Calculated properties

r2SCAN on HSE06 geometries predicts that a substitutional niobium impurity at the gallium site (NbGa) in beta-gallia (space group C2/m, no. 12) (charge +1, spin 1/2, on the Ga site with 6 O at a mean 2.00 Å, about Cs symmetry, nucleus: Nb with 6 O at 1.97 to 2.14 Å, part of the defect and with the most spin) (remark: not checked against measurements) has an eQV_zz/h of the ⁹³Nb nucleus of 48.6 MHz.
r2SCAN on HSE06 geometries predicts that a substitutional niobium impurity at the gallium site (NbGa) in wurtzite gallium(III) nitride (space group P6<sub>3</sub>mc, no. 186) (charge 0, spin 1, about C3v symmetry, nucleus: Nb with 4 N at 2.06 to 2.16 Å, part of the defect and with the most spin) (remark: not checked against measurements) has an eQV_zz/h of the ⁹³Nb nucleus of -15.5 MHz.
PBEsol on HSE06 geometries predicts that the magnesium–niobium complex (MgHf–NbHf) in monoclinic hafnium dioxide (space group P2<sub>1</sub>/c, no. 14) (charge 0, spin 1/2, about C1 symmetry, nucleus: Nb with 7 O at 1.84 to 2.31 Å, part of the defect, 4.24 Å from the atom with the most spin) (remark: not checked against measurements; this charge is never the stable one) has an eQV_zz/h of the ⁹³Nb nucleus of -49.9 MHz.
r2SCAN on HSE06 geometries predicts that the niobium–scandium complex (NbZr–ScZr) in monoclinic zirconium oxide (space group P2<sub>1</sub>/c, no. 14) (charge -1, spin 1/2, about C1 symmetry, nucleus: Nb with 7 O at 1.96 to 2.31 Å, part of the defect and with the most spin) (remark: not checked against measurements) has an eQV_zz/h of the ⁹³Nb nucleus of 115 MHz.